Within r²SCAN+rVV10, K2SiP2 [Ibam] is found to have an electric field gradient V_zz at K of 1.99 ×10²¹ V/m², a potassium electric field gradient (EFG) asymmetry parameter of 0.81, a magnitude of e²qQ/h at the K site of 2.89 MHz, a highest-frequency K NQR line of 1.60 MHz, an electric field gradient V_zz at Si of 0.38 ×10²¹ V/m² and a silicon electric field gradient (EFG) asymmetry parameter of 0.74.
Al₂AgLiSe₄ [I-4, no. 82] was studied in r2SCAN, where its formation energy per atom equals -1.00 eV/atom.
In₃Pd₂Zr₃ [P-62m, no. 189] was studied in r2SCAN, where its intraband plasma frequency equals 2.82 eV, its rms band velocity at the Fermi level equals 2.95 ×10⁵ m/s, its λ × ρ_0 equals 22.6 ×10⁻¹⁶ Ω m², its min. plasma freq. equals 2.06 eV, its maximum plasma frequency equals 3.92 eV and its resistivity–mean free path product along the best axis equals 14.2 ×10⁻¹⁶ Ω m².
Within r²SCAN+U, BaFe2O4 [Cmc21] is found to have an incompressibility of 74 GPa.